Calculated properties

According to DFT-PBEsol, GeHf2O6 in C222 has an average volume per atom of 21.7 A^3/atom.
At the DFT-PBEsol level, Hf2ZrAl in No. 25 (-1.6% (010) biaxial strain) shows an average volume per atom of 19.9 A^3/atom.